Computed values

La1 Lu3 O14 Zr4 (R3̄m) by PBE (remark: doubtful: it includes the strain energy of another functional's geometry) -> excess enthalpy over a mechanical mixture of Fd3̄m La₂Zr₂O₇ and Fd3̄m Lu₂Zr₂O₇ 7.883 meV atom⁻¹